Computed values

[HSE] V_O–2H complex near the o-Hf0.5Zr0.5O2(100)/a-SiO2 interface, at a depth of 5.7 Å in amorphous SiO2 from interface 1 (remark: one site in one model; not checked against measurements): binding energy (positive if bound) relative to 2 separate atoms of interstitial H 2.8 Å into the amorphous SiO2 (Fermi level at the CBM of orthorhombic Hf0.5Zr0.5O2) = -0.04 eV